Q: What does hybrid DFT (HSE06) give for KAg3HfTe4 (P-43m)?
A: The theoretical band gap is 2.3 eV.

Task: estimate the vdW-DF result for NaLiZnO2 (#156) (uniaxial strain ε = -3.6% along [0001]).
Answer: theoretical band gap 1.8 eV

Task: estimate the DFT (r2SCAN) result for Nb4Mo3Ir2 (P-3m1).
Answer: atomic volume 16 Å³/atom

Task: estimate the DFT (PBEsol) result for MgCu2SiS2TeSe (#8) (Cm ordering, 67% unlike pairs).
Answer: atomic volume 21 Å³/atom